DFT results

According to DFT (r2SCAN), the neutral Va<sub>Pd</sub> defect (site 3 of 4) in triclinic Pt<sub>2</sub>Pd<sub>8</sub>Bi (P-1) (33-atom supercell, elemental reference states) has a ΔE<sub>f</sub> of 0.76 eV. At the rev-vdW-DF2 level, monoclinic TaMo<sub>2</sub>SeS<sub>5</sub> (Cm) shows an average volume per atom of 18.6 Å³/atom.